DFT results

At the r2SCAN meta-GGA level, rhombohedral Hf4C3 [R-3m] shows a formation energy of -0.95 eV/atom. According to r2SCAN+rVV10, Hg3TeS2 [Cc] has a shear modulus of 13 GPa and a Young's modulus of 36 GPa. According to r2SCAN meta-GGA, the (100) surface of Ta11Al4 [P42/mnm] has a work function of 4.46 eV. At the r2SCAN+rVV10 level, a (110)-oriented surface of orthorhombic BiSnO2Cl [Cmcm] shows an ionization energy of 5.19 eV. According to r2SCAN+D4, rhombohedral Ge3Te4 [R-3m] has a formation energy of -0.02 eV/atom. According to r2SCAN meta-GGA, a (110)-oriented surface of zinc-blende GaN [F-43m] has a surface energy of 2.02 J/m2. According to r2SCAN meta-GGA, cubic V6ReGa [Pm-3] has a bulk modulus of 213 GPa. At the HSE06 hybrid DFT level, rhombohedral Ge4As2Te7 [R-3m] shows a calculated band gap of 0.33 eV.